First-principles data

AlN (aluminum nitride), Tc_Al center, charge +2, spin 1, about C3v symmetry, nucleus: N with 4 Al at 1.87 to 1.90 Å, 3.7 Å from the atom with the most spin, mean of 6 alike / r²SCAN on HSE06 geometries (remark: in a test radical the isotropic part was over 25% off the all-electron value) / isotropic part of the nitrogen-14 hyperfine tensor 0.47 MHz / axial part b of the ¹⁴N hyperfine interaction (A∥ = a_iso + 2b) 0.14 MHz
BN (boron nitride) (space group F-43m), vanadium at the B position, charge +1, spin 1/2, about D2d symmetry, nucleus: N with 3 B at 1.55 to 1.57 Å and 1 V at 1.79 Å, 1.79 Å from the atom with the most spin, mean of 4 alike / r²SCAN on HSE06 geometries (remark: in a test radical the isotropic part was over 25% off the all-electron value) / isotropic part of the nitrogen-14 hyperfine tensor -3.48 MHz / axial part b of the ¹⁴N hyperfine interaction (A∥ = a_iso + 2b) 0.98 MHz
GaN (gallium nitride), (Fe_Ga–Ge_Ga) defect complex, charge +1, spin 5/2, about Cs symmetry, nucleus: N with 1 Ge at 1.88 Å, 2 Ga at 1.98 Å and 1 Fe at 2.01 Å, 2.01 Å from the atom with the most spin / r²SCAN on HSE06 geometries (remark: in a test radical the isotropic part was over 25% off the all-electron value) / isotropic part of the nitrogen-14 hyperfine tensor 5.92 MHz / axial part b of the ¹⁴N hyperfine interaction (A∥ = a_iso + 2b) 1.06 MHz
beta-Si3N4 (space group P63/m), interstitial Rh, charge 0, spin 1/2, about C1 symmetry, nucleus: N with 3 Si at 1.74 to 1.76 Å and 1 Rh at 2.43 Å, 2.43 Å from the atom with the most spin / PBEsol on HSE06 geometries / isotropic part of the nitrogen-14 hyperfine tensor 3.08 MHz / axial part b of the ¹⁴N hyperfine interaction (A∥ = a_iso + 2b) 1.35 MHz / CQ(¹⁴N) -1.33 MHz / Voronoi spin population of the atom 0.020 electrons
sinoite (disilicon dinitride oxide), (B_Si–N_O) defect complex, charge +1, spin 1/2, about C1 symmetry, nucleus: N with 1 N at 1.53 Å and 1 Si at 1.75 Å, part of the defect and with the most spin / hybrid DFT (HSE06) / isotropic part of the nitrogen-14 hyperfine tensor 20.8 MHz / axial part b of the ¹⁴N hyperfine interaction (A∥ = a_iso + 2b) 42.3 MHz / CQ(¹⁴N) -6.33 MHz / quadrupole asymmetry parameter 0.45 / Voronoi spin population of the atom 0.852 electrons / PAW-sphere s spin population of the atom 0.018 electrons